DFT results

Q: What does PET-OMat-S (machine-learned potential) give for NiWAs2 (#194)?
A: The bulk modulus K is 156 GPa.

Q: What does MACE-MPA-0 (machine-learned potential) give for NdCuIn3 (I4mm)?
A: The ΔHf is -0.32 eV per atom.

Q: What does HSE06+D3(BJ) give for V2Se3 (#12) (remark: doubtful: it includes the strain energy of another functional's geometry)?
A: The ΔHf is -0.78 eV per atom.

Q: What does r2SCAN give for B7NP3As3 (#160) (remark: doubtful: the gap is so narrow that the bands may be crossed or inverted)?
A: The calculated bandgap energy is 0.09 eV.